First-principles data

We ran binary-encounter-Bethe (BEB) theory on G0W0 levels//ωB97X-D3(BJ) on gaseous SiCl2(NiPr2) (name: dichloro(diisopropylamido)silicon) (remark: not checked against measurements) and found that its electron-impact TICS at 50 eV is 28.3 Å², its electron-impact TICS at 70 eV is 29.7 Å², its electron-impact TICS at 100 eV is 28.6 Å², its electron-impact TICS at 200 eV is 22.3 Å², its electron-impact TICS at 500 eV is 12.8 Å² and its electron-impact TICS at 1000 eV is 7.72 Å².
When a Ga dangling bond (backed by two As and one O) with added F near the interface of Al2O3 on Ga-terminated GaAs(001) (0.7 Å into the GaAs from interface 1, the upper cation-terminated (001) face of GaAs against Al2O3) is calculated with HSE (remark: one site in one model; the passivant also bonds to other atoms), the spin-only total magnetic moment of the supercell, charge state 0 is 0.00 μ_B, the shortest interatomic distance from the F atom to a bonded neighbour, Al, charge state 0 is 1.900 angstrom and the IAO partial charge on F (charge state 0) is -0.49 e.
We ran RPBE on rescaled rev-vdW-DF2 geometries on inward diffusion of S at the Si/Ti-terminated C54-TiSi2(131) surface (axes a < b < c, 1.4 S atoms/nm², from its most stable site on the surface to that 2.15 to 4.3 Å deep) (remark: not checked against measurements; the saddle leads to a state with a displaced host atom) and found that its overall activation barrier Ea (not ZPE-corrected) is 5.23 eV.
We ran optB88-vdW//rev-vdW-DF2 on SiH3SiH2 adsorbed on Si-terminated Mo3Si(110) precovered with 8.9 Si per nm² (1.35 nm² cell) (remark: the same calculation in rev-vdW-DF2 missed its lab check on clean surfaces) and found that its formation energy referenced to gas-phase SiH₄ and H₂ is -0.87 eV.
We ran LAK on r²SCAN geometries on a hydroxyl's H at interstitial H (charge +1) in amorphous indium gallium zinc oxide with an atomic ratio of In:Ga:Zn = 3:2:1 (remark: such values missed their lab check, which had only other elements; a learned potential made the glass; some sites include a lasting rearrangement of the glass) and found that its absolute ²H quadrupole coupling constant C_Q, averaged over 32 sites is 0.232 MHz, its minimum magnitude of the ²H quadrupolar coupling constant C_Q over 32 sites is 0.131 MHz, its unsigned quadrupolar coupling C_Q of the ²H nucleus, greatest value among 32 sites is 0.290 MHz, its 1σ width of the distribution of ²H quadrupolar coupling (C_Q) magnitudes over 32 sites is 0.040 MHz, its ²H quadrupole coupling e²qQ/h (C_Q), average magnitude over the 3 sites with the H-bearing O bonded to 1 Ga and 1 Zn is 0.254 MHz and its mean ²H abs(C_Q), 4 sites whose O is bonded to 2 In is 0.233 MHz.
We ran r²SCAN+rVV10 on the reaction Sr-O + NH3 → Sr-NH2 + H-O of one molecule with one Sr-O bond in glassy SrTiO₃ (at one 2.5 Å bond picked as typical, with the attacked Sr bonded to 8 O, and the leaving O to 1 Ti and 3 Sr at angles of 94°, 106° and 114° to the bond, with the molecule beside it, before it reacts) (remark: a learned potential made the glass; other bonds change too) and found that its attacked-Sr Bader charge is 1.60 e, its atoms-in-molecules (AIM) net charge of the leaving oxygen is -1.26 e, its Bader charge of the molecule-derived N is -1.36 e and its Bader charge of the transferred hydrogen is 0.47 e.
We ran GGA-PBEsol on polar orthorhombic (Pca21) Hf0.5Zr0.5O2 with La on 3.12% of the cation sites and P on 3.12% of the cation sites (stress-free, one quasi-random Hf15Zr15LaPO64 cell, uniform polarization reversal with oxygen crossing the cation planes, through Pbcm) (remark: not checked against measurements) and found that its switching barrier Eb is 153.3 meV per formula unit, its energy difference between the reversed and initial states at fixed dopant positions is 9.5 meV per formula unit and its spontaneous polarisation along c, taken as half the switched charge is 72.8 μC/cm2.
When the reaction TiCpCl3(g) + 2 SiHCl3(g) + 2 H2(g) → TiSi(s) + SiCl4(g) + CpH(g) + 5 HCl(g) is calculated with CCSD(T) with measured sublimation enthalpies and rev-vdW-DF2's formation energy of the solid, the 298 K reaction enthalpy is 4.40 eV.
We ran HSE06-D3(BJ)//r²SCAN+rVV10 on the ligand transfer F* + TiCl4 → Cl* + TiFCl3, which hands Cl to a top Zr atom (originally bonded to 6 F; already with 1 Cl in place of as many F) on β-ZrF₄ (100) facet (1.54 nm² cell) (remark: not checked against measurements) and found that its energy of adsorption before the reaction step (negative if bound) is -0.77 eV, its E_rxn, isolated reactants to isolated products is 0.24 eV, its reaction energy from the separated reactants to the adsorbed products, before desorption is -0.39 eV and its product desorption energy is 0.63 eV.
We ran r²SCAN+rVV10 on the band of the twist of NH2 bonded to Hf and Si (mixed with the rock of NH2 bonded to Hf and Si; one mode per cell) at the reacting site after the step N-Hf(NH2)(NEtMe)2* + NH3 → N-Hf(NH2)2(NEtMe)* + HNEtMe (earlier: Hf(NEtMe)4 binds at N-H and loses NEtMe as HNEtMe, then NH3 replaces the grafted group's NEtMe with NH2, releasing HNEtMe) on (0001) surface of β-Si₃N₄ bearing 6.0 NH₂ and 6.0 NH per square nanometer (1.5 nm² cell) (remark: not checked against measurements; the product may have lower forms) and found that its IIR per cell (E ⊥ surface) is 0.1 km/mol.
When the reaction Rh(cyclo[CH2CH2CHCHCH2CHCHCH])(EtCp)* → Rh(EtCp)* + cyclo[CH2CH2CHCHCH2CHCHCH]* on Rh(100) is calculated with harmonic transition-state theory on r²SCAN+rVV10//rev-vdW-DF2 (remark: the same calculation in rev-vdW-DF2 missed its lab check on barriers; close to its periodic image, so may depend on the cell's size; the barrier may be far too high, as the path may not begin at the reactant's lowest pose; the path may not begin at the reactant's pose; DFT didn't follow the whole path; the saddle is mainly another motion than the bond's breaking), the lg(k_rev/s⁻¹) at 300 °C, site-normalised, unit coverages is 3.5.
When the band of the bend of OH bonded to two Zn (mixed with the bend of OH bonded to Ga; the higher in wavenumber of 2 such; one mode per cell) at the reacting site after the step O-H* + AlMe3 → O-AlMe2* + CH4 on amorphous InGaZnO4 with 6.9 OH per nm² (1.2 nm² cell) is calculated with r²SCAN+rVV10 (remark: one small patch, and a learned potential made the glass; the product may have lower forms), the relative contribution of the named vibration to the band is 51 %.
When an O atom (bonded to C, and to Hf of the surface; O-C 1.16 Å, O-surface Hf 2.50 Å) of intact adsorbed Co(CO)3(NO) on hydroxylated m-HfO₂(1̄11) slab with 2.3 singly coordinated and 2.3 bridge-bonded OH groups per nm² of surface (coverage 0.76 per nm²) is calculated with r²SCAN on r²SCAN+rVV10 geometries (remark: a bond of the surface opens), the ground-state QTAIM charge of O is -1.23 e, the net Bader charge of the core-ionized oxygen atom, core-hole charge included is -0.74 e and the core-hole-induced increase in the adsorbate's Bader electron count (overestimates CT) is 0.19.
We ran harmonic transition-state theory on optB88-vdW//rev-vdW-DF2 on the reaction Al(CH₃)₂* + RuCl₄* → Al(CH₃)₂Cl* + RuCl₃* on the Al/Ru-terminated RuAl(110) surface (remark: the same calculation in rev-vdW-DF2 missed its lab check on barriers) and found that its log10 of the forward rate constant in s⁻¹ at 200 °C, per site at unit coverages is 6.6, its log10 of the forward rate constant in s⁻¹ at 300 °C, per site at unit coverages is 7.7, its log10 of the forward rate constant in s⁻¹ at 400 °C, per site at unit coverages is 8.4 and its lg(k_rev/s⁻¹) at 300 °C, site-normalised, unit coverages is 10.8.
We ran HSE06 ΔSCF on r²SCAN geometries on an In atom (neighbours O at 2.10, 2.10, 2.15, 2.27, 2.34 and 2.34 Å; nearest metal Zn at 2.89 Å; 3.76 Å from the defect) at interstitial H (charge +1; as a hydroxyl; nearest metals Zn at 2.5 Å, Ga at 2.5 Å, Zn at 2.5 Å, In at 2.7 Å and In at 2.7 Å) in amorphous In-Ga-Zn oxide (In:Ga:Zn = 2:1:2) (remark: not checked against measurements; a learned potential made the glass; includes a lasting rearrangement of the glass; without the cell's charged background, about 0.2 eV higher per unit of positive charge) and found that its In 3d core-level binding energy shift relative to the In average in the defect-free film is -0.12 eV.
When layered hexagonal AlN co-doped with 16.7 cat% Zn and 16.7 cat% Si, held flat (clamped to the wurtzite phase's (0001) plane at +1% biaxial strain, one quasi-random Al32Zn8Si8N48 cell) is calculated with HSE06 on r²SCAN+rVV10 geometries (remark: this method missed its lab check), the computed band gap Eg (counting any defect levels) is 3.9 eV.
We ran r²SCAN-D4//ωB97X-D3(BJ) on gaseous Se(NH2)(NHtBu) (name: amido(tert-butylamido)selenium) (remark: not checked against measurements) and found that its VIE is 8.21 eV.
When a freestanding 1.89-nm-thick (001)-oriented thin film of Pt₂Si (platinum silicide) (I4/mmm, no. 139) (13 atomic layers, both faces Si-terminated) is calculated with r²SCAN, the DOS at EF is 0.373 states/(eV atom).
We ran r²SCAN on an O atom (bonded to 1 Ga and 3 Zn; 3.26 Å from the defect) at interstitial H (charge +1; as a hydroxyl; nearest metals Zn at 2.3 Å, Zn at 2.4 Å, Ga at 2.6 Å, Zn at 2.7 Å and Zn at 3.1 Å) in amorphous Ga-Zn oxide (Ga:Zn = 1:2) (remark: such values missed their lab check; a learned potential made the glass; includes a lasting rearrangement of the glass) and found that its C_Q (e²qQ/h) of ¹⁷O is 3.13 MHz and its ηQ is 0.63.
When the transition state of the gas-phase protolysis GeCl(OCH3)3 + CH3OH → Ge(OCH3)4 + HCl (singlet path) is calculated with ωB97X-D3(BJ), the breaking Ge–Cl bond length is 2.88 angstrom, the Mayer bond index of the breaking Ge···Cl bond is 0.34, the breaking H–O bond length is 1.07 angstrom, the Mayer bond index of the breaking H···O bond is 0.65, the r(Ge–O) for the bond being formed is 1.88 angstrom and the Mayer bond index for the forming Ge-O bond is 0.70.
When the gas-phase reaction of MoBr₄ with HN(CH₃)₂ to form Mo(N(CH₃)₂)Br₃ by proton transfer and HBr elimination is calculated with transition-state theory with Eckart tunneling on PW6B95-D3(BJ)//ωB97X-D3(BJ) (remark: the same calculation in ωB97M-V missed its lab check on rates), the common logarithm of the high-pressure limiting rate coefficient in cm³ molecule⁻¹ s⁻¹ at 100 °C is -19.2, the common logarithm of the high-pressure limiting rate coefficient in cm³ molecule⁻¹ s⁻¹ at 200 °C is -18.1, the common logarithm of the high-pressure limiting rate coefficient in cm³ molecule⁻¹ s⁻¹ at 300 °C is -17.3 and the common logarithm of the high-pressure limiting rate coefficient in cm³ molecule⁻¹ s⁻¹ at 400 °C is -16.7.
We ran harmonic transition-state theory on RPBE//rev-vdW-DF2 on the reaction HCOOH* → CHOH* + O* on Ru(0001) precovered with 5.9 O per nm² (1.02 nm² cell) (remark: the barrier may be too high, as the path starts above the reactants' lowest state) and found that its log10(kf/s⁻¹) at 200 °C is -3.7, its log10(kf/s⁻¹) at 300 °C is -0.9, its log10(kf/s⁻¹) at 400 °C is 1.0 and its lg(k_rev/s⁻¹) at 300 °C, site-normalised, unit coverages is 6.3.
We ran ωB97M-V//ωB97X-D3(BJ) on the reactant complex of the gas-phase abstraction Ru(dmbd)(CO)3 + Br → Ru(CH3C(CH2)C(CH2)CH2)(CO)3 + HBr (doublet; dmbd: 2,3-dimethylbutadiene) (remark: not checked against measurements) and found that its enthalpy relative to the separated reactants at 298 K is -83.7 kJ mol⁻¹.
When the gas-phase abstraction WF6 + GeH3 → WF5 + GeH3F is calculated with r²SCAN-D4//ωB97X-D3(BJ) (remark: the same calculation in ωB97M-V missed its lab check on activation energies; the saddle lies below the separated products; strong spin-orbit coupling is left out), the Δ‡H at 298 K (doublet PES, referenced to separated reactants) is -6.7 kJ mol⁻¹.
We ran r²SCAN on HSE06 geometries on N on O's site next to Y on Zr's site in HfZrO4 (Pc) (polar orthorhombic phase, Hf and Zr in alternate (001) planes, charge +1, spin 1/2, on the O site with 2 Hf and 1 Zr at a mean 2.11 Å, about C1 symmetry, nucleus: Hf with 6 O at 2.01 to 2.20 Å and 1 N at 2.16 Å, 2.16 Å from the atom with the most spin) (remark: the isotropic part lacks core polarization) and found that its isotropic hyperfine coupling constant of ¹⁷⁷Hf is -12.8 MHz and its axial part (A∥ − A_iso)/2 of the ¹⁷⁷Hf hyperfine tensor is 0.50 MHz.
We ran HSE06-D3(BJ)//r²SCAN+rVV10 on the etch step (*Si)2SiI2 → the surface without it + SiI2(g) (SiI2 leaving; once the site has reacted with 1 HI) on H-terminated Si(100)-(2×1) (one H per dimer atom) (1.18 nm² cell) (remark: r2SCAN+rVV10 missed its lab check on barriers; no saddle was found) and found that its Ea is 3.68 eV.
When the clean amorphous Al₂O₃ surface after O-to-S exchange at 5.4 sites per nm² (1.11 nm² cell) is calculated with HSE06//r²SCAN+rVV10 (remark: a rebuilt layer, which a real surface needn't reach; one patch of a glass that a learned potential made), the HOMO level of the slab's upper half relative to vacuum is -7.41 eV and the conduction band edge of the slab's upper half on the absolute (vacuum) scale is -3.73 eV.
When a vanadium substitutional on Si in Si₂CN₄ (Aea2, no. 41) is calculated with HSE (remark: this method missed its lab check on levels), the zero-phonon energy for electron capture at a centre of charge 0 is 2.99 eV, the dFC (electron capture, initial charge state 0) is 0.89 eV, the mean phonon energy of the q → q − 1 electron-capture transition with q = 0 is 120 meV, the S (Huang–Rhys, lower bound) for e⁻ capture at q = 0 is 7.5, the classical ΔEb for nonradiative electron capture at charge 0 is 1.23 eV and the emission peak energy for radiative electron capture in charge state 0 is 2.10 eV.
When a surface Ge atom (bonded to H, Si and Ge, and to C of the adsorbate; 1.4 Å below the adsorbate-free surface's top heavy atom) beside reacted hexafluoroacetylacetone (enol) (inserted into a surface Ge-Si bond) on Si₀.₅Ge₀.₅(100) surface with OH bound to the Si atom and H to the Ge atom of each dimer, on alternating sides of the row (coverage 0.82 per nm²) is calculated with r²SCAN on r²SCAN+rVV10 geometries (remark: one random arrangement of the alloy; other products may be lower), the ground-state QTAIM charge of Ge is 0.48 e and the net Bader charge of the core-ionized germanium atom, core-hole charge included is 0.18 e.
When an ordered monolayer of the phosphonic acid C2H7O3P (R-PO(OH)2 → RPO3H* + H*, R = ethyl, H* on a surface anion) on pristine GaN(101̄0) (4.06 molecules per nm², 2 per cell) is calculated with rev-vdW-DF2 (remark: this kind of calculation missed its lab check; protons moved, so the layer isn't quite the equation's product), the film thickness from the topmost atom of the uncoated substrate to the topmost atom of the monolayer, ignoring hydrogen is 4.8 angstrom.
We ran optB88-vdW//rev-vdW-DF2 on scission of surface-bound CHCHCCO into surface-bound CHCHC and CO on Ir(100) (remark: the same calculation in rev-vdW-DF2 missed its lab check) and found that its activation barrier relative to the adsorbed reactant is 0.44 eV.
When one H2O molecule in amorphous LaAlO3 (at one cell's lowest site, centred 2.27 Å from the nearest atom of the undisturbed glass, closest contact H to O 1.53 Å) is calculated with rev-vdW-DF2 on r²SCAN+rVV10 geometries (remark: not checked against measurements; a learned potential made the glass; for the intact gas, which may also react with the glass), the incorporation energy E_inc (free-gas reference, negative means bound) is -0.88 eV.